Calculated properties

tetragonal Mn2Fe3Pt5 (space group P4/mmm) by DFT-PBEsol (remark: not the ground state) => isotropic aggregate V_S 2.501 km/s, Debye temperature from elastic constants 347.2 K
hexagonal YSiGe (space group P6_3/mmc) by hybrid DFT (HSE06) => formation enthalpy -0.5 eV per atom
tetragonal CaNiO2 (space group P4/mmm), at 4 GPa by DFT-PBEsol (remark: doubtful) => net magnetization 0.1 μ_B/atom
trigonal CsHgInCl6 (space group P312) by SCAN => calculated lowest direct bandgap 3.322 eV
monoclinic InSeF (space group C2/m) by rev-vdW-DF2 => conduction-band effective mass 0.22 mₑ
CTe2 (space group Pbcn), +1.6% biaxial strain in the (001) plane by HSE06+D3 => calculated band gap E_g 1.7 eV
Nb5Sb (space group Cmmm), on the lattice of Nb5Bi by DFT (r2SCAN) => DOS within ~0.2 eV of E_F 0.771 states/eV per atom
Ge6Si5C5 (space group Cm), at 4 GPa by DFT-PBEsol => cell parameter a 13.55 Å, cell parameter along the b axis 3.058 Å, lattice parameter c 12.58 Å, density ρ 4.704 g/cm³, average nearest-neighbor distance 1.929 Å, d_min(Si–first shell) 1.847 Å
cinnabar-type mercury selenide, +1.2% shear, axes [11-20] and [1-100] by HSE06+D3(BJ) => calculated lowest direct bandgap 1.510 eV, m_h* (harmonic average over directions) 1.115 mₑ, median of the optical transition energies 4.245 eV [lab value: unstrained HgSe (F-43m): band gap = 0.0 eV (zero-gap material); unstrained HgSe (zinc blende, F-43m): hole mass = 0.78 m_e]
monoclinic Co4Ag3Al (space group Cm) by DFT-PBEsol => R(589 nm) 65.53 %, optical constant n at 589 nm 2.517, k at 589 nm 4.104, optical constant n at 193 nm 1.215, k at 193 nm 1.786
orthorhombic MnSi6 (space group Cmcm) by r2SCAN+rVV10 => calculated band gap E_g 0.0 eV
rhombohedral SnSi7C2Ge6 (space group R3m), under biaxial strain of +0.8% in the (0001) plane by DFT (r2SCAN) => cell parameter a 3.815 Å, lattice parameter c 74.17 Å, density ρ 4.130 g/cm³, average nearest-neighbor distance 2.235 Å, d_min(Ge–first shell) 2.355 Å, maximum distance from Ge to its first-shell neighbors 2.644 Å
cubic MnCo2Al (space group Fm-3m) by PBEsol+SOC => maximum site-projected spin moment 2.633 μB, largest orbital moment magnitude on any atom 0.015 μB
rhombohedral Ge5SSe3Te (space group R3m) by GAM (remark: doubtful) => m_h* (harmonic average over directions) 0.097 mₑ
FeCo8 (space group I4/mmm), +0.8% uniaxial strain along [100] by DFT-PBEsol => lattice parameter c 3.448 Å, density ρ 9.249 g/cm³, average nearest-neighbor distance 2.430 Å, d_min(Co–first shell) 2.419 Å, maximum distance from Co to its first-shell neighbors 2.518 Å, average lateral strain -0.237 %
orthorhombic AlGaS3 (space group Pmm2) by PET-OMAD-S (machine-learned potential) => bulk modulus B_0 31 GPa